Simulation summary

[SCAN] orthorhombic MnCo₂B (Pnma, No. 62): net spin moment = 1.43 Bohr magnetons per atom
[PET-OMat-S (machine-learned potential)] PbSnBr₄, free-standing 2D crystal: average in-plane Young's modulus of the sheet = 14.48 N/m
[optB88-vdW] trigonal MgB₂I₈ (P3̄m1, No. 164): electron band mass = 0.41 m_e
[HSE06@PBE] rhombohedral NaLuSe₂ (R3̄m, No. 166): calculated energy band gap = 2.89 eV
[PET-OMat-S (machine-learned potential)] CuPt-ordered In₀.₅Ga₀.₅Sb (R3m, No. 160), +1.2% biaxial strain in the (0001) plane: energy difference ΔE with respect to the unstrained lattice = 2.492 meV/atom, average of the two in-plane principal stresses (tension taken as positive) = 0.970 GPa
[GGA-PBEsol] cubic BaPtBi (P2₁3, No. 198): formation enthalpy = -0.68 eV/atom
[GGA-PBEsol] rhombohedral ordered Ge₂.₅Si₀.₅N₄ (R3̄m, No. 166), -2% biaxial strain in the (10-10) plane: length of lattice vector c = 13.81 Å, ρ = 6.373 g/cm3, average nearest-neighbor distance = 1.885 Å, shortest bond length from Ge to its first coordination sphere = 1.840 Å, longest Ge–neighbour distance in the first coordination sphere = 1.989 Å, ε_⊥ (normal to the (101̄0) plane) = 0.977 %
[PET-MAD-S 1.6 (machine-learned potential)] inverse spinel Mg2SnO4 (Imma), +4.5% shear strain between [010] and [001]: energy difference ΔE with respect to the unstrained lattice = 7.547 meV/atom, shear stress component = 4.664 GPa
[GGA-PBE] rock salt strontium monosulfide (Fm3̄m, No. 225): ρ = 3.565 g/cm3, average nearest-neighbor distance = 3.032 Å, lattice parameter along the a axis = 6.064 Å, average distance from the Sr site to its 6 nearest neighbors = 3.032 Å [expt.: density 3.7 g/cm³ (NaCl type), a = 6.02 Å (cubic)]
[GGA-PBEsol] rhombohedral CsAgH₂ (R3̄m, No. 166): formation enthalpy = 0.27 eV/atom
[DFT-LDA] monoclinic ordered MoS₁.₅Se₀.₅ (C2/m, No. 12), +0.8% biaxial strain in the (100) plane: calculated direct band gap = 1.421 eV
[GGA-PBE] rhombohedral GaScO₃ (R3c, No. 161), -0.8% uniaxial strain along [11-20]: mean atomic volume = 11.0 Å^3/atom
[GGA-PBE] orthorhombic Sr₂HfTiO₆ (Amm2, No. 38) (remark: doubtful): electron band mass = 2.22 m_e
[GGA-PBEsol] tungsten(IV) sulfide, free-standing 2D crystal, +1% biaxial strain in its plane: energy difference ΔE with respect to the unstrained lattice = 3.380 meV/atom, mean in-plane 2D stress (positive = tensile) = 1.857 N/m
[RPBE+U] cubic cobalt rhodium oxide (Fd3̄m, No. 227): net spin moment = 0.43 Bohr magnetons per atom
[r²SCAN+rVV10] SiO2 (P6422), -0.8% biaxial strain in the (0001) plane: electron band mass = 0.52 m_e [expt.: SiO2 (amorphous): electron mass 0.5 m_e (film, tunnelling effective mass, thermally grown thin oxide, Fowler-Nordheim tunnelling)]
[GGA-PBEsol] Sc2GaAlO6 (P-6m2), -0.75% biaxial strain in the (10-10) plane: mean atomic volume = 10.6 Å^3/atom
[PBE+U] monoclinic Bi₂Ti₂Cr₂O₁₁ (C2/m, No. 12): maximum site-projected spin moment = 2.350 Bohr magnetons
[GGA-PBEsol] trigonal ordered Sn₀.₂₅Si₀.₇₅ (P3m1, No. 156): mean atomic volume = 23.3 Å^3/atom
[GFN1-xTB (tight binding)] orthorhombic ordered Sn₀.₅Si₀.₅ (Pmma, No. 51), Pmm2 order with 50% unlike pairs: mean atomic volume = 26.9 Å^3/atom
[r2SCAN meta-GGA] V₅B₂Si T2 phase, -2% uniaxial strain along [001]: ⟨ε_⊥⟩ = 0.412 %
[GGA-PBE] rhombohedral Ni₃Sb (R3̄m, No. 166): net spin moment = 0.20 Bohr magnetons per atom
[PET-OMat-S+D3(BJ) (machine-learned potential)] MgZn3O4 (I-42m), +3% biaxial strain in the (100) plane, other dimensions held: wavenumber of the lowest-lying optical phonon at the Brillouin zone centre (negative if imaginary) = 136.4 cm-1
[PBE+D3(BJ)] tetragonal ordered Ba₀.₅Sr₀.₅F₂ (P4/mmm, No. 123) (remark: doubtful): hole conductivity effective mass (directional harmonic mean) = 3.238 m_e
[PBE+D3(BJ)] trigonal ordered WS₀.₇₅Se₁.₂₅ (P3m1, No. 156), +1.5% biaxial strain in the (0001) plane: lattice parameter along the a axis = 3.278 Å, length of lattice vector c = 24.90 Å, ρ = 8.790 g/cm3, average nearest-neighbor distance = 2.482 Å, shortest bond length from W to its first coordination sphere = 2.426 Å, longest W–neighbour distance in the first coordination sphere = 2.542 Å
[HSE06@PBE] monoclinic ordered Ga₀.₆₂₅Al₀.₃₇₅N (Cm, No. 8): calculated energy band gap = 3.82 eV
[GGA-PBE] rhombohedral yttrium orthochromite (R3c, No. 161): net spin moment = 0.00 Bohr magnetons per atom
[PET-OMAD-S (machine-learned potential)] B3NP2 (P3m1), -0.75% uniaxial strain along [11-20]: mean atomic volume = 9.6 Å^3/atom
[GGA-PBEsol] tetragonal TaZr₂P₃ (I4/mmm, No. 139): formation enthalpy = -1.10 eV/atom
[DFT-LDA] In2SeS, sheet, +1.2% biaxial strain in its plane (remark: doubtful): ionization potential = 6.40 eV
[PET-OMAD-S (machine-learned potential)] rhombohedral Ca₄Cu₂PbBi (R3̄m, No. 166) (remark: without LO-TO splitting): top zone-centre optical mode = 183 cm-1
[WC] germanium(II) selenide, free-standing 2D crystal, +0.75% biaxial strain in its plane: electron band mass = 0.21 m_e